First-principles data

We ran r²SCAN on LaMg2ZnP3 (P63/mmc, #194) (calculated at 300 K) and found that its κL along a is 10 W m⁻¹ K⁻¹, its b-direction phonon thermal conductivity kph is 10 W m⁻¹ K⁻¹ and its LTC along the c-axis is 4.3 W m⁻¹ K⁻¹. We ran r2SCAN+rVV10 on orthorhombic germanium monosulfide (calculated at 300 K) and found that its κL along a is 1.9 W m⁻¹ K⁻¹, its b-direction phonon thermal conductivity kph is 11 W m⁻¹ K⁻¹ and its LTC along the c-axis is 4.2 W m⁻¹ K⁻¹. Experimentally, GeS (Pnma) has a thermal conductivity of 2 W/(m K) (single crystal, 298 K, approximate). When YBi2O4Br (P4/mmm, #123) (calculated at 600 K) is calculated with r²SCAN, the κL along a is 4.8 W m⁻¹ K⁻¹, the b-direction phonon thermal conductivity kph is 4.8 W m⁻¹ K⁻¹ and the LTC along the c-axis is 0.85 W m⁻¹ K⁻¹. When yttrium pentaphosphate (YP5O14) (C2/c, #15) (calculated at 300 K) is calculated with r²SCAN, the lattice component of thermal conductivity (κl) is 1.6 W m⁻¹ K⁻¹, the isotopically pure lattice thermal conductivity is 1.6 W m⁻¹ K⁻¹, the κph with boundary scattering for 100 nm grains is 1.4 W m⁻¹ K⁻¹, the lattice contribution to the thermal diffusivity is 0.82 mm²/s, the volumetric specific heat at constant volume is 1.99 MJ/(m³ K) and the heat-capacity-weighted mean anharmonic linewidth relative to frequency (%) is 2.9. We ran r2SCAN+U on beta-BaV2(P2O7)2 (calculated at 300 K) and found that its lattice component of thermal conductivity (κl) is 3.3 W m⁻¹ K⁻¹, its isotopically pure lattice thermal conductivity is 3.3 W m⁻¹ K⁻¹, its κph with boundary scattering for 100 nm grains is 2.5 W m⁻¹ K⁻¹, its lattice contribution to the thermal diffusivity is 1.7 mm²/s, its volumetric specific heat at constant volume is 1.96 MJ/(m³ K) and its heat-capacity-weighted mean anharmonic linewidth relative to frequency (%) is 1.6. When YMgAlS4 (Imma, #74) (calculated at 300 K) is calculated with r²SCAN, the κL along a is 6.7 W m⁻¹ K⁻¹, the b-direction phonon thermal conductivity kph is 7.1 W m⁻¹ K⁻¹ and the LTC along the c-axis is 6.0 W m⁻¹ K⁻¹. We ran r²SCAN on ZnCr5S8 (I-4m2) (at 300 K) and found that its κL along a is 12 W m⁻¹ K⁻¹, its b-direction phonon thermal conductivity kph is 12 W m⁻¹ K⁻¹ and its LTC along the c-axis is 12 W m⁻¹ K⁻¹. We ran r2SCAN+rVV10 on Sr2CdAs2 (Cmc21, #36) (calculated at 600 K) and found that its κL along a is 1.4 W m⁻¹ K⁻¹, its b-direction phonon thermal conductivity kph is 0.80 W m⁻¹ K⁻¹ and its LTC along the c-axis is 1.0 W m⁻¹ K⁻¹. We ran r²SCAN on calcite-type cadmium carbonate (calculated at 300 K) and found that its lattice component of thermal conductivity (κl) is 4.3 W m⁻¹ K⁻¹, its isotopically pure lattice thermal conductivity is 4.4 W m⁻¹ K⁻¹, its κph with boundary scattering for 100 nm grains is 3.4 W m⁻¹ K⁻¹, its lattice contribution to the thermal diffusivity is 1.9 mm²/s, its volumetric specific heat at constant volume is 2.32 MJ/(m³ K) and its heat-capacity-weighted mean anharmonic linewidth relative to frequency (%) is 2.5. When Sn3S4 (C2/m) (at 300 K) is calculated with r2SCAN+rVV10, the lattice component of thermal conductivity (κl) is 1.3 W m⁻¹ K⁻¹, the isotopically pure lattice thermal conductivity is 1.3 W m⁻¹ K⁻¹, the κph with boundary scattering for 100 nm grains is 1.1 W m⁻¹ K⁻¹, the lattice contribution to the thermal diffusivity is 0.82 mm²/s, the volumetric specific heat at constant volume is 1.61 MJ/(m³ K) and the heat-capacity-weighted mean anharmonic linewidth relative to frequency (%) is 5.1. We ran r2SCAN+rVV10 on PdGeSe3 (C2/m) (at 600 K) and found that its lattice component of thermal conductivity (κl) is 3.3 W m⁻¹ K⁻¹, its isotopically pure lattice thermal conductivity is 3.3 W m⁻¹ K⁻¹, its κph with boundary scattering for 100 nm grains is 2.6 W m⁻¹ K⁻¹, its lattice contribution to the thermal diffusivity is 2.0 mm²/s, its volumetric specific heat at constant volume is 1.67 MJ/(m³ K) and its heat-capacity-weighted mean anharmonic linewidth relative to frequency (%) is 2.2. When CaGeIrO6 (P-31c, #163) (calculated at 300 K) is calculated with r²SCAN, the lattice component of thermal conductivity (κl) is 9.5 W m⁻¹ K⁻¹, the isotopically pure lattice thermal conductivity is 9.7 W m⁻¹ K⁻¹, the κph with boundary scattering for 100 nm grains is 6.1 W m⁻¹ K⁻¹, the lattice contribution to the thermal diffusivity is 3.9 mm²/s, the volumetric specific heat at constant volume is 2.47 MJ/(m³ K) and the heat-capacity-weighted mean anharmonic linewidth relative to frequency (%) is 1.2. When Mg2TaN3 (C2/c, #15) (calculated at 300 K) is calculated with r²SCAN, the κL along a is 28 W m⁻¹ K⁻¹, the b-direction phonon thermal conductivity kph is 15 W m⁻¹ K⁻¹ and the LTC along the c-axis is 30 W m⁻¹ K⁻¹. We ran r²SCAN on InBS2 (R-3m, #166) (calculated at 300 K) and found that its lattice component of thermal conductivity (κl) is 0.69 W m⁻¹ K⁻¹, its isotopically pure lattice thermal conductivity is 0.70 W m⁻¹ K⁻¹, its κph with boundary scattering for 100 nm grains is 0.67 W m⁻¹ K⁻¹, its lattice contribution to the thermal diffusivity is 0.43 mm²/s, its volumetric specific heat at constant volume is 1.60 MJ/(m³ K) and its heat-capacity-weighted mean anharmonic linewidth relative to frequency (%) is 7.8. We ran r2SCAN+rVV10 on Ba2ZnS3 (Pnma) (at 600 K) and found that its κL along a is 1.1 W m⁻¹ K⁻¹, its b-direction phonon thermal conductivity kph is 1.3 W m⁻¹ K⁻¹ and its LTC along the c-axis is 1.0 W m⁻¹ K⁻¹. When Ba2PbO3 (P-1, #2) (calculated at 300 K) is calculated with r²SCAN, the lattice component of thermal conductivity (κl) is 1.8 W m⁻¹ K⁻¹, the isotopically pure lattice thermal conductivity is 1.8 W m⁻¹ K⁻¹, the κph with boundary scattering for 100 nm grains is 1.4 W m⁻¹ K⁻¹, the lattice contribution to the thermal diffusivity is 1.1 mm²/s, the volumetric specific heat at constant volume is 1.67 MJ/(m³ K) and the heat-capacity-weighted mean anharmonic linewidth relative to frequency (%) is 4.5.